zinc blende AsGa, Ga-site Sn, charge +1, atom: As with 3 Ga at 2.47 Å and 1 Sn at 2.60 Å, 2.6 Å from the defect; HSE06 ΔSCF on r2SCAN geometries (remark: such values missed their lab check; one k-point can split like atoms by about 0.3 eV); core-level As 3d binding-energy shift (relative to the perfect crystal) 0.48 eV